{"formula": "BiAlMg2O6", "sg": "No. 146", "case": "(0001)-plane biaxial strain: +1.6%", "xc": "MACE-MPA-0 (machine-learned potential)", "energy relative to the unstrained cell [meV/atom]": 5.739, "mean in-plane stress, positive in tension [GPa]": 5.088}